Q: What does r2SCAN+rVV10 give for the band of the O-H stretch of hydrogen-bonded OH bonded to Si (mixed with the O-H stretch of weakly hydrogen-bonded OH bonded to Hf and Si; the lower in wavenumber of 2 such; one mode per cell) at the reacting site after the step O-HfCl3* + HCOOH → O-HfCl2(O2CH)* + HCl (earlier: HfCl4 binds at O-H and loses Cl as HCl) on OH-terminated α-cristobalite SiO2(101) with 4.9 single Si-OH groups per nm² (in-plane cell area of 1.6 nm²) (remark: not checked against measurements; the product may have lower forms)?
A: The IR intensity per cell with the field normal to the surface is 100 km/mol.

Task: estimate the r2SCAN on r2SCAN+rVV10 geometries result for one N2 molecule in amorphous ZrSiO4 network (at the minimum-energy site of one simulation cell, centre 2.47 Å from the closest atom of the guest-free glass, closest contact N···O = 2.62 Å) (remark: not checked against measurements; a learned potential made the glass).
Answer: E_sol (vs. free gas, < 0 if bound) 0.50 eV

Task: estimate the PBEsol on HSE06 geometries result for the (Mg(Ga) + F(i)) complex in wurtzite GaN (P63mc) (charge -1, spin 1/2, about Cs symmetry, nucleus: N with 4 Ga at 1.94 to 1.96 Å, 2.77 Å from the atom with the most spin).
Answer: isotropic ¹⁴N hfcc 12.0 MHz, dipolar hyperfine coupling T of ¹⁴N (A∥ = A_iso + 2T) 4.77 MHz, ¹⁴N nuclear quadrupole coupling constant 0.15 MHz and Voronoi atomic spin population ρ 0.092 electrons

Task: estimate the r2SCAN with half a core hole result for an O atom (neighbours In at 2.05 Å (which has 5 O), In at 2.14 Å (6 O), In at 2.20 Å (6 O)) in amorphous InZnO_x (In/Zn = 5/1) (defect-free, melt-quenched sample 5, broadened by 1 eV, energy scale aligned to the experimental peak of ZnO) (remark: such values missed their lab check; a learned potential made the glass).
Answer: oxygen K-edge photoabsorption onset (defined by σ reaching 0.25 Mb) 530.95 eV, centroid energy of the O K-edge absorption spectrum between 528 and 548 eV 538.34 eV, O K-edge XAS peak position (1st of 3 peaks) 534.1 eV, O K-edge NEXAFS peak energy (2nd peak out of 3) 536.2 eV and energy position of peak 3 of 3 in the O K-edge absorption spectrum 540.0 eV

Task: estimate the LAK on r2SCAN geometries result for a Ga atom (bonded to 4 O; to 5 O without the defect; 3.95 Å from the defect) at an O vacancy (charge 0; the missing O was bonded to 2 Ga and 1 Zn; nearest metals Ga at 1.3 Å, Zn at 1.8 Å, Ga at 2.4 Å, Ga at 2.9 Å and Zn at 3.5 Å) in amorphous Ga-Zn oxide (Ga:Zn = 5:1) (remark: such values missed their lab check; a learned potential made the glass).
Answer: gallium-71 quadrupolar coupling C_Q 37.0 MHz

Q: What does rev-vdW-DF2 give for the band of the bend of OH bonded to two Zr (the 3rd highest in wavenumber of 3 such; 2 modes per cell) at the reacting site before the step O-H* + HfCl4 → O-HfCl3* + HCl on hydroxylated monoclinic ZrO2(001) (bridging OH density 7.5 nm⁻²) (in-plane cell area of 1.1 nm²) (remark: such values missed their lab check in r2SCAN+rVV10; less sure, as it couples to atoms that were held)?
A: The intensity-weighted band center in the harmonic approximation is 577 cm^-1.

Q: What does r2SCAN with half a core hole give for an O atom (neighbours Zn at 1.96 Å (which has 5 O), Zn at 1.98 Å (5 O), Ga at 2.00 Å (4 O), Zn at 2.02 Å (4 O)) in amorphous GaZnO_x (Ga/Zn = 2/1) (defect-free, melt-quenched sample 2, broadened by 1 eV, energy scale aligned to the experimental peak of ZnO) (remark: such values missed their lab check; a learned potential made the glass)?
A: The oxygen K-edge photoabsorption onset (defined by σ reaching 0.25 Mb) is 532.11 eV, the centroid energy of the O K-edge absorption spectrum between 528 and 548 eV is 539.27 eV, the O K-edge XAS peak position (1st of 3 peaks) is 535.6 eV, the O K-edge NEXAFS peak energy (2nd peak out of 3) is 539.7 eV and the energy position of peak 3 of 3 in the O K-edge absorption spectrum is 545.9 eV.

Q: What does DFT (PBEsol) give for Ta(i) in 3C-SiC (F-43m) (ground-state configuration along the migration path) (remark: not checked against measurements)?
A: The defect relaxation volume in charge state +4 at EF = E_VBM is 17.3 Å³ and the ΔV_rel (q = +4, EF = EC) is 14.8 Å³.

Q: What does HSE06 on r2SCAN+rVV10 geometries give for La,Ta co-doped antipolar orthorhombic Pbca ZrO2 with 6.25% La and 6.25% Ta on the cation sites (Zr28La2Ta2O64 SQS supercell, one configuration, matched to the polar phase's (001) plane at -2% biaxial strain, own lowest-energy orientation) (remark: not checked against measurements)?
A: The HOMO offset relative to the polar Pca2_1 film, with levels aligned at the anions is -0.08 eV and the CBM position referenced to the CBM of the polar Pca21 film, using anion alignment is -0.22 eV.

Task: estimate the RPBE//rev-vdW-DF2 result for Rh(100) with an adlayer of P atoms (in-plane cell area 1.16 nm²).
Answer: mean formation energy per adsorbate at 0.9 per nm², against PH3(g) and H2(g) -2.50 eV, mean formation energy per adsorbate at 2.6 per nm², against PH3(g) and H2(g) -2.48 eV, mean formation energy per adsorbate at 5.2 per nm², against PH3(g) and H2(g) -2.39 eV, mean formation energy per adsorbate at 6.0 per nm², against PH3(g) and H2(g) -2.36 eV, mean formation energy per adsorbate at 7.7 per nm², against PH3(g) and H2(g) -2.08 eV and mean formation energy per adsorbate at 8.6 per nm², against PH3(g) and H2(g) -1.88 eV

Task: estimate the optB88-vdW//rev-vdW-DF2 result for dissociation of adsorbed SiCl4 into SiCl3* and Cl* on Ni-terminated δ-Ni2Si(100) (lattice parameters b < a < c) bearing 13.4 Si atoms per nm² (in-plane cell area 1.05 nm²) (remark: the same calculation in rev-vdW-DF2 missed its lab check on clean surfaces' barriers; the saddle is mainly another motion than the bond's breaking).
Answer: activation barrier relative to the adsorbed reactant 0.57 eV and apparent activation barrier, referenced to the gas-phase reactant 0.01 eV

Task: estimate the DFT (r2SCAN) result for a single Ar atom inserted into amorphous Ta2N (average over structural realizations) (remark: not checked against measurements; the glass itself settled at a site, which makes this unsure; a most stable site has a host atom moved to another place, and a lower one may have been missed; a site's energy may be too low, if the glass itself settled; a learned potential made the glass).
Answer: zero-point correction to the solution energy at the most stable site (from Ar gas) 0.04 eV